According to PBEsol on HSE06 geometries, Br on O's site in β-Ga2O3 (space group C2/m) (charge +2, spin 1/2, on the O site with 3 Ga at a mean 1.91 Å, about C1 symmetry) (remark: this charge is never the stable one) has a total net spin on bromine atoms of 0.25 electrons, a total net spin on gallium atoms of 0.01 electrons and a total net spin on oxygen atoms of 0.74 electrons.